Computed values

crystal & system & functional & widest C–Ge–Cl angle [deg] & smallest angle between Ge–C and Ge–H bonds at the same Ge atom [deg] & widest C–Ge–H angle [deg] & Cl–Ge–H angle [deg] \\
\hline
gaseous GeHMe2Cl⁺ & doublet, cation of: chlorodimethylgermane & ωB97X-D3(BJ) & 116 & 97 & 125 & 113 \\